Simulation summary

formula	space group	theory	average electron effective mass [mₑ]
KHg2PSe4	I222, no. 23	PBEsol	0.10
LiB3S5	P1, no. 1	r²SCAN-L	1.30
MgZn5Te6	P3m1, no. 156	r2SCAN	0.13
Y2SSe2	R3m, no. 160	rev-vdW-DF2	0.67